B2H6 adsorbate on a clean amorphous InGaZnO4 substrate, coverage 0.86 per nm², reacted: split into B2H5 (on O) and H (on O), 1 B-H bond opened | rev-vdW-DF2//r²SCAN+rVV10 (remark: not checked against measurements; electrons probably enter the slab's conduction band, so it's sensitive to the cell and method; one small patch, and a learned potential made the glass; other products may be lower) | energy of reactive adsorption from the gas phase, negative for exothermic adsorption: -1.62 eV
α-cristobalite SiO2(101) with 4.9 single silanols per nm², Si atom (in Cl4Si2; bonded to Cl and Si, and to O of the surface) of the adsorbed product of the step O-Si(SiCl3)Cl2* + H → O-Si(SiCl3)Cl* + HCl (earlier: Si2Cl6 binds at O-H and loses Cl as HCl; SiCl3 = trichlorosilyl), coverage 0.61 per nm² | HSE06 ΔSCF on r²SCAN+rVV10 geometries (remark: its lab check passed, but had no case like this; the product may have lower forms) | Si 2p3/2 core-electron binding energy (CEBE) from the adsorbate-free substrate's vacuum level on a scale anchored to one measured line: 107.87 eV | ΔBE(Si 2p3/2) vs. the substrate peak: -0.82 eV
wurtzite AlN with Mg on 8.33% of the cation sites and Zr on 8.33% of the cation sites, stress-free, one quasi-random Al40Mg4Zr4N48 cell | LDA (remark: the same calculation in r2SCAN+rVV10 missed its lab check) | in-plane optical dielectric constant (perpendicular to c): 4.90 | extraordinary component of the high-frequency dielectric tensor, E ∥ c: 5.18
gaseous WOS, name: oxosulfidotungsten | B2GP-PLYP-D3(BJ)//ωB97X-D3(BJ) (remark: not checked against measurements; a ground state's spin is unsure) | EA_v: 2.00 eV | adiabatic electron affinity: 2.07 eV
a 4-layer stack of WSi2N4 in AbBcBbA BcCaCcB AbBcBbA BcCaCcB stacking, sites lettered from the bottom, anions in capitals | rev-vdW-DF2 (remark: not checked against measurements) | atom-averaged electrostatic potential of layer 2 minus that of layer 1 (counting from the bottom): 137.2 mV | atom-averaged electrostatic potential of layer 3 minus that of layer 2 (counting from the bottom): -133.0 mV | atom-averaged electrostatic potential of layer 4 minus that of layer 3 (counting from the bottom): 132.3 mV
a-Si:H supercell of composition H12Si108 (hydrogen atomic fraction 10%), reaction Si-Si + H2 → Si-H + H-Si of one molecule with one Si-Si bond, at one 2.37 Å bond picked for a low transition state, with the attacked Si bonded to 4 Si, and the leaving Si to 4 Si at angles of 84°, 121° and 131° to the bond | PBE0-D3(BJ) on r²SCAN+rVV10 geometries (remark: a learned potential made the glass; the highest of 2 saddles; a higher saddle may lie on the way) | calculated supercell bandgap at the Γ point in the transition state: 1.72 eV
5-atom Cu cluster on the hydroxylated α-Al2O3(0001) surface (bridging OH density 15.3 nm⁻²), lowest form found, unreacted with the surface | r²SCAN+rVV10 (remark: this method missed its lab check) | energy gain per atom on clustering of isolated adatoms (positive if clustering is favourable): 1.24 eV | dissociation energy for loss of one atom as an isolated adatom: 1.62 eV | energy per atom relative to the bulk metal: 1.79 eV | per-atom atomisation energy of the adsorbed cluster into gas-phase atoms, leaving the clean slab: 2.35 eV | energy cost of dividing into two surface-bound clusters with 3 and 2 atoms: 1.83 eV
(-121) twin grain boundary in monoclinic HfO2 | PBEsol (remark: from thin grains and few k-points, so it can be tenths of an eV off; the two grains' band edges are offset, which narrows the gap) | calculated electronic band gap: 3.67 eV